Computed values

- amorphous phase of InGaZnO4 (3 K/ps quench), In atom (bonded to 6 O; 3.85 Å from the defect) at interstitial H (charge +1; as a hydroxyl; nearest metals Zn at 2.6 Å, Ga at 2.6 Å, Zn at 2.7 Å, In at 2.8 Å and In at 3.2 Å): HSE06 on r2SCAN geometries (remark: such values missed their lab check, which had only other elements; a learned potential made the glass; includes a lasting rearrangement of the glass) quadrupole coupling constant C_Q of ¹¹⁵In 281 MHz